First-principles data

otherwise hydrogen-terminated Si(110) surface, band of the bend of GeH bonded to Ge and two Si (2 modes per cell) at the reacting site before the step GeH3* → GeH* + H2(g) (at two bonded surface atoms (Ge-GeH3 and Ge-H)), cell area 1.3 nm² by rev-vdW-DF2 (remark: not checked against measurements) => IR intensity per cell from the dynamic dipole normal to the surface 1.5 km/mol
α-cristobalite SiO2(101) with 4.9 Si-CH3 per nm², band of the antisymmetric C-H stretch of CH3 bonded to Si (16 modes per cell), cell area 1.6 nm² by DFT (PBEsol) (remark: not checked against measurements) => IR intensity per cell from the dynamic dipole normal to the surface 0.6 km/mol